First-principles data

formula; symmetry; case; theory; remark; substitution energy [eV]
Co2CuSi2; P4/mbm; Au substituting for Co, 1 in 12; r2SCAN; -; 2.61
LaYNi4Ga2; P-6m2; Zn substituting for Ni (next to 3 Ga, 1 La, 3 Ni and 3 Y), 1 in 16; TM; doubtful: it includes the strain energy of another functional's geometry; 0.20